Computed values

Compound & Symmetry & Case & Method & Remark & Weakest principal component of the ¹H hyperfine interaction [MHz] & Middle principal ¹H HFC value by magnitude [MHz] & ¹H principal hyperfine coupling constant (largest in magnitude) [MHz] \\
\hline
C-type Y$_{2}$O$_{3}$ & - & yttrium vacancy paired with interstitial hydrogen (V$_{\mathrm{Y}}$–H$_{\mathrm{i}}$), charge -1, spin 1/2, on the Y site with 6 O at a mean 2.28 Å, about C1 symmetry, nucleus: H with 1 O at 0.97 Å, part of the defect, 3.84 Å from the atom with the most spin & DFT-HSE06 & this charge is never the stable one & -1.23 & -1.43 & 2.68 \\
ZrSiO4 & I41/amd & Al on Si's site next to interstitial H, charge -1, spin 1/2, about C1 symmetry, nucleus: H with 1 O at 0.98 Å and 1 Zr at 2.49 Å, part of the defect, 2.49 Å from the atom with the most spin & DFT-HSE06 & this charge is never the stable one & 6.31 & 8.49 & 21.7 \\